{"formula": "BaGa2HfCl8", "sg": "P2/m", "xc": "r2SCAN with spin–orbit coupling", "valence spin splitting [meV]": 0.00, "valence spin splitting coefficient α [eV Å]": 0.00, "conduction spin splitting [meV]": 0.00, "conduction spin splitting coefficient α [eV Å]": 0.00}
{"formula": "Sr2Ir4Ge3As", "sg": "P-4m2", "xc": "DFT-r2SCAN", "field gradient Vzz (Sr) [×10²¹ V/m²]": 1.28, "field gradient's asymmetry (Sr)": 0.90, "quadrupole coupling size (Sr) [MHz]": 9.42, "highest NQR line (Sr) [MHz]": 1.46, "field gradient Vzz (As) [×10²¹ V/m²]": -7.64, "field gradient's asymmetry (As)": 0.00}
{"formula": "KLiY2Se4", "sg": "Cmcm", "xc": "DFT-HSE06", "calculated least direct gap [eV]": 2.49, "calculated band gap with spin-orbit coupling [eV]": 2.18, "calculated least direct gap with spin-orbit coupling [eV]": 2.46}
{"formula": "Tl2ReBr4Cl2", "sg": "C2/m", "xc": "r2SCAN+rVV10 shifted to the HSE06 gap", "calculated onset above band gap [eV]": 0.47, "onset of direct absorption at 10 per μm [eV]": 3.01, "direct absorption at 589 nm [per μm]": 0.00, "efficiency of an ideal solar cell 0.5 μm thick by direct absorption [%]": 4.8}
{"formula": "Ca2Pt2Cu", "sg": "Immm", "xc": "DFT-r2SCAN", "shear modulus [GPa]": 37.7, "Young's modulus [GPa]": 99.5, "Poisson ratio": 0.32, "density [g/cm³]": 8.74, "hydrostatic bulk modulus [GPa]": 89.8, "universal anisotropy index": 0.64}
{"formula": "cesium silver titanium telluride Cs2Ag2TiTe4", "sg": "C222", "xc": "r2SCAN+rVV10 shifted to the HSE06 gap", "calculated onset above band gap [eV]": 0.60, "onset of direct absorption at 10 per μm [eV]": 2.43, "direct absorption at 589 nm [per μm]": 0.62, "efficiency of an ideal solar cell 0.5 μm thick by direct absorption [%]": 14.1}
{"formula": "intermetallic Co3Ga", "sg": "Fm-3m", "xc": "DFT-r2SCAN", "log moment slope with log volume": 0.69, "hydrostatic bulk modulus [GPa]": 183}
{"formula": "Nb8Co2RhSb4", "sg": "I-42m", "xc": "DFT-r2SCAN", "resistivity times mean free path along worst axis [×10⁻¹⁶ Ω m²]": 32.6}
{"formula": "Ba6Te5S", "sg": "C2/m", "xc": "DFT-HSE06", "calculated least direct gap [eV]": 2.65, "calculated band gap with spin-orbit coupling [eV]": 2.06, "calculated least direct gap with spin-orbit coupling [eV]": 2.45}
{"formula": "KCd4AsP2", "sg": "R-3m", "xc": "r2SCAN+rVV10", "hole mass (in the ab plane) [m_e]": 0.35, "hole mass (along c) [m_e]": 1.9}
{"formula": "intermetallic ScPd3Ga2", "sg": "P-3m1", "xc": "DFT-r2SCAN", "formation energy [eV per atom]": -0.78}
{"formula": "yttrium gallium arsenide Y5Ga2As", "sg": "I4/mcm", "xc": "DFT-r2SCAN", "electrons per atom (filled shells, As 4s)": 1.6, "band centre from the Fermi level (filled shells, As 4s) [eV]": -11.22, "electrons per atom (filled shells, As 4p)": 4.0, "band centre from the Fermi level (filled shells, As 4p) [eV]": -3.31}